DFT results

## rhombohedral Sb9Te (space group R-3m), (0001) surface
r2SCAN+rVV10 results
vacuum work function: 5.34 eV

## orthorhombic BaAc2O4 (space group Cmcm), (130) surface
r²SCAN results
remark: on (130), C next to Ac and Ba, H to O
DFT-r2SCAN energy of side-by-side CH4 dissociation products: 0.50 eV

## Cs2Li2SeS (space group C2/m)
HSE results
calculated band gap: 2.51 eV

## triclinic Y15Ga3TeS11 (space group P1), (1-10) surface
r²SCAN results
surface energy: 0.87 J m-2

## rhombohedral LuInS2 (space group R-3m)
r2SCAN+rVV10 results
K_0: 51 GPa

## monoclinic Ba2WO2N2 (space group P21/c)
r²SCAN results
density ρ: 6.47 g/cm^3
E_hull (compound itself excluded from the hull): -56 meV per atom

## triclinic LiCa2IBr2ClF (space group P-1)
r2SCAN+rVV10 results
average volume per atom: 30.3 Å³/atom

## rhombohedral BaThO3 (space group R3c), (12-32) surface
r2SCAN+rVV10 results
surface energy: 1.22 J m-2

## GeSi3 (space group P-3m1)
r2SCAN+rVV10 results
calculated band gap: 0.24 eV

## monoclinic TlHf2N3 (space group P21/m)
r²SCAN results
density ρ: 10.56 g/cm^3
E_coh: 6.23 eV/atom

## Na4BC11(BH4)2 (space group C2)
r2SCAN+rVV10 results
heat of formation: -0.21 eV/atom

## monoclinic Ag24CAs7HS31 (space group Cm)
r2SCANh results
density ρ: 4.76 g/cm^3
E_hull (compound itself excluded from the hull): 26 meV per atom

## rhombohedral ordered ScSe0.5S0.5 (space group R-3m)
r²SCAN results
heat of formation: -1.98 eV/atom

## cubic Sc4NiAu3Pb4 (space group P-43m)
r²SCAN results
shear modulus: 39 GPa
Young's modulus E: 103 GPa

## monoclinic Hf4Ta5Si6N18 (space group C2/m)
r²SCAN results
heat of formation: -1.32 eV/atom

## MgZn2O3 (space group P21/c)
the study of doping limits (r2SCAN, against HSE06's band edges) results
E_CBM − E_pin for n-type doping: -1.27 eV
p-type doping limit above the VBM: 0.44 eV

## tetragonal MgNi2As2 (space group I4/mmm), (103) surface, spin-unpolarized
r²SCAN results
vacuum work function: 4.62 eV

## Tm8Ni3Pt21 (space group Fm-3m)
r²SCAN results
heat of formation: -1.07 eV/atom

## tetragonal La3Al2O7 (space group I4/mmm), (103) surface
r²SCAN results
vacuum work function: 2.09 eV

## orthorhombic Ag2Si3O7 (space group Cmc21)
HSE results
calculated band gap: 3.08 eV

## tetragonal ZnBe3Te4 (space group I-42m)
DD-r2SCANH with spin-orbit coupling results
calculated band gap: 2.78 eV

## tetragonal WOs5Al7 (space group I4mm)
r²SCAN results
magnetic moment per atom: 0.00 Bohr magnetons per atom

## orthorhombic K7AsS2 (space group Imma)
HSE06+D3 results
heat of formation: -0.86 eV/atom

## orthorhombic ZrCuGe (space group Pnma)
GGA-PBEsol results
density ρ: 7.99 g/cm^3
E_hull (compound itself excluded from the hull): -40 meV per atom
electronic DOS g(E_F): 0.43 per eV per atom